DFT results

C₁₉H₁₅NO₄ (#2) | r2SCAN+rVV10 shifted to the HSE06 gap | n (λ = 589 nm, E at 30° to b): 1.57 | index of refraction at 589 nm approximately perpendicular to the bc-plane: 1.98 | refractive index at 29° from [001] at a wavelength of 589 nm: 2.04
CsOsH₂Br₈ (#2) | r2SCAN+rVV10 shifted to the HSE06 gap | refractive index for 589 nm light polarised at an angle of 26° to the a-axis: 2.07 | n (λ = 589 nm, E at 58° to b): 2.78 | refractive index at 10° from [001] at a wavelength of 589 nm: 2.79
C₁₂H₁₀I₃N₂Sb (#2) | r2SCAN+rVV10 shifted to the HSE06 gap | refractive index at 18° from [001] at a wavelength of 589 nm: 2.22 | n (λ = 589 nm, E at 16° to b): 2.28 | refractive index for 589 nm light polarised at an angle of 11° to the a-axis: 2.47
C15H14N2O3 (C2/c) | r2SCAN+rVV10 shifted to the HSE06 gap | refractive index for 589 nm light polarised at an angle of 47° to the a-axis: 1.54 | n_b(589 nm): 1.92 | refractive index at 34° from [001] at a wavelength of 589 nm: 1.93
C₈H₂₀N₄P₂S₂ (#14) | r2SCAN+rVV10 shifted to the HSE06 gap | refractive index along the a axis at 589 nm: 1.71 | n_b(589 nm): 1.73 | index of refraction at 589 nm for light polarized perpendicular to the ab-plane: 2.03
V₂O₅ (#62) | r2SCAN+rVV10 shifted to the HSE06 gap | refractive index along the a axis at 589 nm: 2.39 | n_b(589 nm): 2.26 | refractive index n in the crystallographic c direction at λ = 589 nm: 2.29; vs measured: V2O5 (Pmmn): refractive index = 2.42
Li₂AcRhH₈ (#164) | r2SCAN shifted to the HSE06 gap | ordinary refractive index at 589 nm: 2.23 | refractive index n in the crystallographic c direction at λ = 589 nm: 2.29
CuMgF4 (I4/mcm) | r2SCAN shifted to the HSE06 gap | ordinary refractive index at 589 nm: 1.48 | refractive index n in the crystallographic c direction at λ = 589 nm: 1.53